Simulation summary

| Compound | Space group | Case | Method | Remark | Result |
|---|---|---|---|---|---|
| zinc-blende gallium(III) antimonide | - | Sb-site O, charge +1, C3v symmetry, local vibrational mode: the 3rd highest of 3, in a phonon gap | r²SCAN | its lab check passed, but had no case like this | isotope shift of the harmonic wavenumber (¹⁸O in place of ¹⁶O at the defect's O) -1.5 cm-1 |
| 4H-carborundum | - | C-site P complexed with a Si vacancy, 4H polytype, charge state -3, C_3v symmetry | r²SCAN | - | mean distance from P to 3 Si neighbours (for the defect's P) 2.180 Å; net spin moment 0 μB |
| ruthenia | No. 136 | interstitial F diffusion, along [001], the fastest diffusion direction | PBEsol + harmonic transition-state theory on rescaled r2SCAN geometries and vibrations | not checked against measurements; run without spin, though r2SCAN would give the crystal moments; one saddle of the network is mostly a move of host atoms, with an assumed prefactor; an unconverged hop may be higher; a lower path may have been missed; most of the impurity would be trapped at vacancies, so a measured diffusivity would be lower | log10 of the diffusivity in m²/s (100 °C) -8.8; log10 of the diffusivity in m²/s (400 °C) -8.2; log10 of the diffusivity in m²/s (800 °C) -7.9; activation energy of diffusion (Arrhenius slope at 400 °C) 0.10 eV; log10 of the diffusion prefactor D0 in m²/s (400 °C) -7.4 |
| amorphous Si$_2$N$_2$O terminated with 1.7 NH$_2$, 3.4 OH and 3.4 NH per nm² | - | Al atom (bonded to 2 C and Cl, and to O of the surface) of intact adsorbed AlMe2Cl, surface coverage 0.85 nm⁻² | PBEsol ΔSCF on r2SCAN+rVV10 geometries | not checked against measurements; one small patch, and a learned potential made the glass; the surface is metastable, as it has a lower form | core-level Al 2p3/2 binding-energy shift (relative to Al bonded to 2 C and Cl in gaseous AlMe2Cl) -2.07 eV |